Simulation summary

PBE run on Cs2AgAlBr6 (space group Fm-3m) finished: B_0 = 22 GPa